Calculated properties

formula, symmetry, case, experimental value, method, result
Ti2Bi, I4/mmm, +2% biaxial strain in the (100) plane, -, DFT-PBEsol, "density of states within about 0.2 eV of the Fermi level 1.235 states/eV per atom; energy relative to the unstrained cell 4.516 meV/atom; mean in-plane stress, positive in tension 1.707 GPa"
SrPd7, Fm-3m, -, -, r²SCAN+D3(BJ)-ATM+SOC, density of states within about 0.2 eV of the Fermi level 1.289 states/eV per atom
Cu7P, Fm-3m, -, -, HSE12, density of states within about 0.2 eV of the Fermi level 0.172 states/eV per atom
LaPd2Sb, R-3m, -, -, revTPSS, density of states within about 0.2 eV of the Fermi level 0.379 states/eV per atom; mean Fermi velocity 6.442 10⁵ m/s
gold (Au), -, +1.5% biaxial strain in the (111) plane, "unstrained Au (Fm-3m): plasma energy 9 eV (approximate, Drude plasma energy), plasma energy 9 eV (Drude, interband term separate), plasma energy 8.89 eV (Drude fit to optical data)", r²SCAN+rVV10, "density of states within about 0.2 eV of the Fermi level 0.270 states/eV per atom; mean Fermi velocity 14.24 10⁵ m/s; Drude plasma energy (mean over directions) 9.121 eV; Drude plasma energy (in the basal plane) 9.085 eV; Drude plasma energy (along c) 9.192 eV; resistivity times mean free path, ρλ (mean over directions) 8.514 10⁻¹⁶ Ω m²"
Ag3CuAl2, P3m1, -, -, hybrid DFT (HSE06), density of states within about 0.2 eV of the Fermi level 0.224 states/eV per atom
Cd2NH, R-3m, -, -, DFT (r2SCAN), density of states within about 0.2 eV of the Fermi level 0.177 states/eV per atom; mean Fermi velocity 2.838 10⁵ m/s
Zr3Ta2AlC2, P3m1, -, -, HSE03+SOC, density of states within about 0.2 eV of the Fermi level 0.512 states/eV per atom